DFT results

KCeF4 [Pnma] by r²SCAN+U -> rms displacement along one axis at 0 K (K) 0.059 Å, rms displacement along one axis at 0 K (Ce) 0.034 Å, rms displacement along one axis at 0 K (F) 0.064 Å
tetragonal TlCl2 [I41/a, no. 88] by r²SCAN+rVV10 -> rms displacement along one axis at 0 K (Tl) 0.048 Å, rms displacement along one axis at 0 K (Cl) 0.074 Å
Tb3InN [Pm-3m] by r²SCAN -> rms displacement along one axis at 0 K (Tb) 0.034 Å, rms displacement along one axis at 0 K (In) 0.038 Å, rms displacement along one axis at 0 K (N) 0.056 Å
monoclinic W2SeS3 [Pm, no. 6] by r²SCAN+rVV10 -> rms displacement along one axis at 0 K (W) 0.027 Å, rms displacement along one axis at 0 K (Se) 0.036 Å, rms displacement along one axis at 0 K (S) 0.043 Å
rhombohedral Al2Zn3S6 [R3, no. 146] by r²SCAN -> rms displacement along one axis at 0 K (Zn) 0.048 Å, rms displacement along one axis at 0 K (Al) 0.052 Å, rms displacement along one axis at 0 K (S) 0.051 Å
hexagonal CrB2 [P63/mmc, no. 194] by r²SCAN -> rms displacement along one axis at 0 K (Cr) 0.034 Å, rms displacement along one axis at 0 K (B) 0.051 Å
LaRh3B [Pm-3m] by r²SCAN -> rms displacement along one axis at 0 K (La) 0.034 Å, rms displacement along one axis at 0 K (Rh) 0.037 Å, rms displacement along one axis at 0 K (B) 0.060 Å
CaZn2F6 [P-31m] by r²SCAN -> rms displacement along one axis at 0 K (Ca) 0.048 Å, rms displacement along one axis at 0 K (Zn) 0.044 Å, rms displacement along one axis at 0 K (F) 0.065 Å
La3Ge6N11 [P4bm] by r²SCAN -> rms displacement along one axis at 0 K (La) 0.034 Å, rms displacement along one axis at 0 K (Ge) 0.033 Å, rms displacement along one axis at 0 K (N) 0.057 Å
kotoite-type Cd3B2O6 by r²SCAN -> rms displacement along one axis at 0 K (Cd) 0.039 Å, rms displacement along one axis at 0 K (B) 0.053 Å, rms displacement along one axis at 0 K (O) 0.058 Å
BaNd2PdO5 [P4/mbm] by r²SCAN -> rms displacement along one axis at 0 K (Ba) 0.039 Å, rms displacement along one axis at 0 K (Nd) 0.031 Å, rms displacement along one axis at 0 K (Pd) 0.032 Å, rms displacement along one axis at 0 K (O) 0.061 Å
monoclinic MnSrN2 [P21/c, no. 14] by r²SCAN -> rms displacement along one axis at 0 K (Sr) 0.043 Å, rms displacement along one axis at 0 K (Mn) 0.041 Å, rms displacement along one axis at 0 K (N) 0.063 Å
trigonal InGeS3 [P-31m, no. 162] by r²SCAN+rVV10 -> rms displacement along one axis at 0 K (In) 0.042 Å, rms displacement along one axis at 0 K (Ge) 0.041 Å, rms displacement along one axis at 0 K (S) 0.052 Å
Heusler SnVFe2 by r²SCAN -> rms displacement along one axis at 0 K (Fe) 0.041 Å, rms displacement along one axis at 0 K (V) 0.042 Å, rms displacement along one axis at 0 K (Sn) 0.033 Å
Sr3LaMnCrO8 [Amm2] by r²SCAN+U -> rms displacement along one axis at 0 K (Sr) 0.037 Å, rms displacement along one axis at 0 K (La) 0.033 Å, rms displacement along one axis at 0 K (Mn) 0.034 Å, rms displacement along one axis at 0 K (Cr) 0.035 Å, rms displacement along one axis at 0 K (O) 0.058 Å
Eu2PdSi3 [P6/mmm] by r²SCAN -> rms displacement along one axis at 0 K (Eu) 0.036 Å, rms displacement along one axis at 0 K (Pd) 0.038 Å, rms displacement along one axis at 0 K (Si) 0.052 Å
rhombohedral TiSc2CaO6 [R3, no. 146] by r²SCAN -> rms displacement along one axis at 0 K (Ca) 0.047 Å, rms displacement along one axis at 0 K (Sc) 0.041 Å, rms displacement along one axis at 0 K (Ti) 0.039 Å, rms displacement along one axis at 0 K (O) 0.055 Å
hexagonal MoZrP [P-62m, no. 189] by r²SCAN -> rms displacement along one axis at 0 K (Zr) 0.033 Å, rms displacement along one axis at 0 K (Mo) 0.031 Å, rms displacement along one axis at 0 K (P) 0.043 Å
triclinic SrCaFeP2O8 [P-1, no. 2] by r²SCAN+U -> rms displacement along one axis at 0 K (Sr) 0.043 Å, rms displacement along one axis at 0 K (Ca) 0.048 Å, rms displacement along one axis at 0 K (Fe) 0.045 Å, rms displacement along one axis at 0 K (P) 0.041 Å, rms displacement along one axis at 0 K (O) 0.060 Å
monoclinic Sc3Se2S2 [C2/m, no. 12] by r²SCAN -> rms displacement along one axis at 0 K (Sc) 0.047 Å, rms displacement along one axis at 0 K (Se) 0.041 Å, rms displacement along one axis at 0 K (S) 0.049 Å
monoclinic NbLi5O5 [C2/c, no. 15] by r²SCAN -> rms displacement along one axis at 0 K (Li) 0.083 Å, rms displacement along one axis at 0 K (Nb) 0.033 Å, rms displacement along one axis at 0 K (O) 0.059 Å
tetragonal Co2LaAs2 [I4/mmm, no. 139] by r²SCAN -> rms displacement along one axis at 0 K (La) 0.035 Å, rms displacement along one axis at 0 K (Co) 0.043 Å, rms displacement along one axis at 0 K (As) 0.039 Å
L12 AlCu3 by r²SCAN -> rms displacement along one axis at 0 K (Cu) 0.043 Å, rms displacement along one axis at 0 K (Al) 0.051 Å
orthorhombic Sc3BO6 [Cmc21, no. 36] by r²SCAN -> rms displacement along one axis at 0 K (Sc) 0.040 Å, rms displacement along one axis at 0 K (B) 0.050 Å, rms displacement along one axis at 0 K (O) 0.052 Å
Heusler InAu2Sc by r²SCAN -> rms displacement along one axis at 0 K (Sc) 0.049 Å, rms displacement along one axis at 0 K (Au) 0.042 Å, rms displacement along one axis at 0 K (In) 0.041 Å
hexagonal Be3ZnKF9 [P-6c2, no. 188] by r²SCAN -> rms displacement along one axis at 0 K (K) 0.067 Å, rms displacement along one axis at 0 K (Zn) 0.044 Å, rms displacement along one axis at 0 K (Be) 0.062 Å, rms displacement along one axis at 0 K (F) 0.068 Å
hexagonal Mg2Ba2As2O [P63/mmc, no. 194] by r²SCAN+rVV10 -> rms displacement along one axis at 0 K (Ba) 0.039 Å, rms displacement along one axis at 0 K (Mg) 0.056 Å, rms displacement along one axis at 0 K (As) 0.044 Å, rms displacement along one axis at 0 K (O) 0.059 Å
monoclinic AgCsPSe3 [P21/c, no. 14] by r²SCAN+rVV10 -> rms displacement along one axis at 0 K (Cs) 0.053 Å, rms displacement along one axis at 0 K (Ag) 0.054 Å, rms displacement along one axis at 0 K (P) 0.049 Å, rms displacement along one axis at 0 K (Se) 0.051 Å
tetragonal SrHCl [P4/nmm, no. 129] by r²SCAN -> rms displacement along one axis at 0 K (Sr) 0.043 Å, rms displacement along one axis at 0 K (H) 0.140 Å, rms displacement along one axis at 0 K (Cl) 0.059 Å
cotunnite-type ThS2 by r²SCAN -> rms displacement along one axis at 0 K (Th) 0.031 Å, rms displacement along one axis at 0 K (S) 0.051 Å
orthorhombic CrGaZnO4 [Imma, no. 74] by r²SCAN+U -> rms displacement along one axis at 0 K (Zn) 0.039 Å, rms displacement along one axis at 0 K (Ga) 0.035 Å, rms displacement along one axis at 0 K (Cr) 0.035 Å, rms displacement along one axis at 0 K (O) 0.050 Å
monoclinic In2Rb2As2O [C2/m, no. 12] by r²SCAN+rVV10 -> rms displacement along one axis at 0 K (Rb) 0.053 Å, rms displacement along one axis at 0 K (In) 0.039 Å, rms displacement along one axis at 0 K (As) 0.045 Å, rms displacement along one axis at 0 K (O) 0.077 Å